formula & method & TS Ni···I distance (bond cleavage) [Å] & transition-state imaginary-mode wavenumber with immobile slab atoms, sign dropped [1/cm] & Q$_{ads}$^TS (Bader, net) [e] & ZPE correction to the forward barrier [eV] \\
\hline
the reaction NiI* → Ni* + I* on Si-terminated NiSi2(111) & rev-vdW-DF2 & 4.40 & 43 & -0.62 & 0.00 \\
NiI$_2$(a) → NiI(a) + I(a) on NiSi(111)-Ni/Si & rev-vdW-DF2 & 2.79 & 25 & -0.86 & -0.01 \\